Holes in Cu₂Al₂Te₃Se in C2 was studied in HSE06 with spin–orbit coupling, where its Seebeck coefficient at 600 K and a carrier concentration of 1e+18 cm⁻³ equals 570 μV/K, its Seebeck coefficient at 600 K and a carrier concentration of 1e+19 cm⁻³ equals 375 μV/K, its Seebeck coefficient at 600 K and a carrier concentration of 1e+20 cm⁻³ equals 199 μV/K and its Seebeck coefficient at 600 K and a carrier concentration of 1e+21 cm⁻³ equals 83 μV/K.

Within r2SCAN, CuAuGa₂O₄ in P-6m2 is found to have a high-frequency relative permittivity of 6.48, an ε0 − ε∞ of 4.45, a RI of 2.54, an optical birefringence of 0.420, a below-bandgap Fresnel reflectance of 0.190 and an electronic polarizability of 14.1 Å³ per formula unit.